Computed values

Formula; Case; Functional; Remark; Result
the aqueous cleavage of the Si-O bond of Si(OH)3-OSiH3 (a cluster model of SiO2) by water (helped by HF); 3 further explicit waters, etchant at 1 mol/L, associative path; LC-ωPBE-D3(BJ)/SMD//B3LYP-D4; this method missed its lab check; "Gibbs free energy of the reactant complex relative to the separated reactants at 25 °C 28.8 kJ mol⁻¹; G_rel of the 1st TS (forming Si–O bond, 25 °C, zero at separated reactants) 66.9 kJ mol⁻¹; ΔG of the first intermediate (adduct) vs. separated reactants at 25 °C 62.2 kJ mol⁻¹; Gibbs free energy change from the separated reactants to the second intermediate, an adduct, at 25 °C 87.8 kJ mol⁻¹; Int3 adduct free energy vs. free reactants (25 °C) 82.0 kJ mol⁻¹; ΔG of the product complex vs. separated reactants (25 °C) 41.3 kJ mol⁻¹"
the aqueous cleavage of the Si-O bond of Si(CH(CH3)2)(OH)2-OSiH3 (a cluster model of a low-k film or a silane's monolayer) by HF2⁻; 3 further explicit waters, etchant at 1 mol/L, associative path; LC-ωPBE-D3(BJ)/SMD//B3LYP-D4; this method missed its lab check; "Gibbs free energy of the reactant complex relative to the separated reactants at 25 °C 18.3 kJ mol⁻¹; G_rel of the 1st TS (forming Si–F bond, 25 °C, zero at separated reactants) 72.4 kJ mol⁻¹; ΔG(INT) vs. separated reactants (adduct, 25 °C) 59.1 kJ mol⁻¹; free-energy change from the separated reactants to the second transition state (Si–O bond scission accompanied by hydrogen transfer) at 25 °C 63.4 kJ mol⁻¹; ΔG of the product complex vs. separated reactants (25 °C) 23.7 kJ mol⁻¹"
Ge–S oxidation by Br2(aq) in GeS2 modeled as the GeH2(OH)-SGeH3 cluster; 1 M etchant, +3 explicit H2O, multi-step oxidation; ωB97M-V/SMD//B3LYP-D4; this method missed its lab check; "Gibbs free energy of the reactant complex relative to the separated reactants at 25 °C 30.6 kJ mol⁻¹; IM1 Gibbs energy minus the sum of the isolated reactant Gibbs energies (bond unbroken, T = 25 °C) 25.1 kJ mol⁻¹; relative free energy of the bond-cleaved second intermediate bearing a new group on its center (25 °C, sum of isolated reactants set to zero) -22.4 kJ mol⁻¹; Gibbs free energy change ΔG from the free reactants to the 3rd intermediate (bond broken, central atom bearing a new group) at 25 °C -16.7 kJ mol⁻¹; ΔG of the product complex vs. separated reactants (25 °C) -32.7 kJ mol⁻¹"
aqueous-phase Si-Si bond-breaking reaction of OH⁻ with SiH2-SiH2 in cyclic SiH2(SiH2)3 (a model compound for amorphous Si); 1 M etchant, +3 explicit H2O, direct reaction, no adduct formed; ωB97M-V/SMD//B3LYP-D4; this method missed its lab check; "Gibbs free energy of the reactant complex relative to the separated reactants at 25 °C 30.7 kJ mol⁻¹; G(TS1) − G(separated reactants) for Si-O formation and Si-Si cleavage at 25 °C 52.8 kJ mol⁻¹; intermediate free energy referenced to the free reactants (bond broken, entering group bonded to the centre, 25 °C) -26.1 kJ mol⁻¹; ΔG‡(TS2, H transfer) measured from the separated reactants at 25 °C -8.2 kJ mol⁻¹; ΔG of the product complex vs. separated reactants (25 °C) -122.7 kJ mol⁻¹"
aqueous cleavage of the B-O bond of [B(OH)F2-OSiH3]⁻ (a cluster model of borosilicate glass) by HF; explicit solvation by 3 extra waters, 1 molar etchant, dissociative channel; LC-ωPBE-D3(BJ)/SMD//B3LYP-D4; this method missed its lab check; "Gibbs free energy of the reactant complex relative to the separated reactants at 25 °C 16.2 kJ mol⁻¹; Gibbs energy of the first transition state relative to the separated reactants (B-O breaks and H transfer, 25 °C) 78.4 kJ/mol; G_rel of the intermediate (bond cleaved without replacement, T = 25 °C, isolated reactants as zero) 72.5 kJ mol⁻¹; ΔG of the product complex vs. separated reactants (25 °C) 6.0 kJ mol⁻¹"
Ge–Sn bond cleavage in GeH3-SnH3 (a cluster model of GeSn) by HF in aqueous solution; 1 M etchant, +3 explicit H2O, direct reaction, no adduct formed; DLPNO-CCSD(T)/CBS//B3LYP-D4 plus ωB97M-V/SMD solvation; this method missed its lab check; "Gibbs free energy of the reactant complex relative to the separated reactants at 25 °C 31.9 kJ mol⁻¹; Gibbs energy of the first transition state relative to the separated reactants (Ge-F forms, Ge-Sn breaks and 2 H transfers, 25 °C) 153.6 kJ/mol; intermediate free energy referenced to the free reactants (bond broken, entering group bonded to the centre, 25 °C) 154.4 kJ mol⁻¹; Gibbs free energy of TS2 (2 H transfers) relative to the separated reactants at 25 °C 158.9 kJ mol⁻¹; ΔG of the product complex vs. separated reactants (25 °C) 54.8 kJ mol⁻¹"
aqueous-phase reaction of HF with GeH2(GeH3)–OH (germanium cluster model) that breaks the Ge–O bond; 3 additional explicit water molecules, 1 M etchant, associative mechanism; r2SCAN-D4/SMD//B3LYP-D4; this method missed its lab check; "Gibbs free energy of the reactant complex relative to the separated reactants at 25 °C 12.8 kJ mol⁻¹; G(TS1) − ΣG(isolated reactants) at 25 °C (Ge–F bond formation and 4 H transfers) 53.7 kJ mol⁻¹; ΔG(INT) vs. separated reactants (adduct, 25 °C) 11.3 kJ mol⁻¹; ΔG of the product complex vs. separated reactants (25 °C) 10.3 kJ mol⁻¹"
aqueous cleavage of the Si-Si bond of SiH2(OH)-SiH2CH3 (a cluster model of carbon-doped silicon) by HF; 3 additional explicit water molecules, 1 M etchant, associative mechanism; ωB97M-V/SMD//B3LYP-D4; this method missed its lab check; "Gibbs free energy of the reactant complex relative to the separated reactants at 25 °C 21.5 kJ mol⁻¹; ΔG(INT) vs. separated reactants (adduct, 25 °C) 61.0 kJ mol⁻¹; G_rel(TS2) for Si-Si scission and H transfer (T = 25 °C, isolated reactants = 0) 103.1 kJ mol⁻¹; ΔG of the product complex vs. separated reactants (25 °C) -106.1 kJ mol⁻¹"
the aqueous cleavage of the Ge-O bond of GeF3-OSiH3 (a cluster model of SiGe's oxide) by water; 3 further explicit waters, in pure water, associative path; ωB97M-V/SMD//B3LYP-D4; this method missed its lab check; "Gibbs free energy of the reactant complex relative to the separated reactants at 25 °C 24.3 kJ mol⁻¹; ΔG of the first intermediate (adduct) vs. separated reactants at 25 °C -32.0 kJ mol⁻¹; ΔG‡(TS2) with respect to the separated reactants for Ge–O bond formation at 25 °C -22.9 kJ mol⁻¹; Gibbs free energy change from the separated reactants to the second intermediate, an adduct, at 25 °C -52.4 kJ mol⁻¹; free energy at 25 °C of the third activated complex (2 hydrogen transfers) with the separated reactants taken as zero -24.3 kJ mol⁻¹; Int3 adduct free energy vs. free reactants (25 °C) -34.8 kJ mol⁻¹"
aqueous cleavage of the Si-Si bond of SiH3-SiH3 (a cluster model of silicon) by F⁻; 3 additional explicit water molecules, 1 M etchant, associative mechanism; LC-ωPBE-D3(BJ)/SMD//B3LYP-D4; this method missed its lab check; "Gibbs free energy of the reactant complex relative to the separated reactants at 25 °C 32.5 kJ mol⁻¹; G_rel of the 1st TS (forming Si–F bond, 25 °C, zero at separated reactants) 64.7 kJ mol⁻¹; ΔG of the first intermediate (adduct) vs. separated reactants at 25 °C 64.3 kJ mol⁻¹; relative free energy of the bond-cleaved second intermediate bearing a new group on its center (25 °C, sum of isolated reactants set to zero) 108.8 kJ mol⁻¹; Gibbs free energy change ΔG from the free reactants to the 3rd intermediate (bond broken, central atom bearing a new group) at 25 °C 100.2 kJ mol⁻¹; relative Gibbs energy of TS4 (hydrogen transfer, 25 °C, separated reactants taken as zero) 104.5 kJ mol⁻¹"
aqueous cleavage of the Si-Si bond of SiF-Si across the dimer of a nine-atom cage cut from Si(100) and capped with H (a cluster model of silicon) by water; model with 3 extra explicit waters, reacting directly in pure water without forming an adduct; r2SCAN-D4/SMD//B3LYP-D4; this method missed its lab check; "Gibbs free energy of the reactant complex relative to the separated reactants at 25 °C 21.5 kJ mol⁻¹; first-step activation free energy measured from the separated reactants (Si–O formation with Si–Si scission and H transfer, 25 °C) 80.5 kJ mol⁻¹; intermediate free energy referenced to the free reactants (bond broken, entering group bonded to the centre, 25 °C) 47.4 kJ mol⁻¹; Gibbs free energy of TS2 (2 H transfers) relative to the separated reactants at 25 °C 43.9 kJ mol⁻¹; ΔG of the product complex vs. separated reactants (25 °C) -76.1 kJ mol⁻¹"
titanium silicate model compound Si(OH)3-OTi(OH)3 undergoing Si–O cleavage by OH⁻ in aqueous medium; 3 additional explicit water molecules, 1 M etchant, associative mechanism; r2SCAN-D4/SMD//B3LYP-D4; "this method missed its lab check; includes the metal's uptake of water; the metal may hold too few waters; forms with a further bridge, which can be much lower, were left out"; "Gibbs free energy of the reactant complex relative to the separated reactants at 25 °C -60.2 kJ mol⁻¹; G(TS1) − ΣG(isolated reactants) at 25 °C (Si–O bond formation and 2 H transfers) 12.8 kJ mol⁻¹; ΔG(INT) vs. separated reactants (adduct, 25 °C) -6.9 kJ mol⁻¹; free energy of the second transition state (Si–O bond breaking) relative to the isolated reactants at 25 °C 5.5 kJ mol⁻¹; ΔG of the product complex vs. separated reactants (25 °C) -37.2 kJ mol⁻¹"